First-principles data

When gaseous Ir(allyl)(CO)3 (name: (allyl)tricarbonyliridium) is calculated with ωB97M-V//ωB97X-D3(BJ), the Ir 5d share of the orbital emptied by vertical ionization is 45 %, the C 2p share of the orbital emptied by vertical ionization is 26 %, the C 2s share of the orbital emptied by vertical ionization is 12 %, the O 2p share of the orbital emptied by vertical ionization is 8 %, the share of the orbital emptied by vertical ionization that lies outside the free atoms' occupied shells is 5 % and the root-mean-square radius of the orbital emptied by vertical ionization is 1.8 Å.